Calculated properties

With vdW-DF2, we obtain for TaW7As8 in Cm (remark: doubtful: it includes the strain energy of another functional's geometry) an energy of mixing from WAs and TaAs in the Pnma structure of -8.557 meV/atom.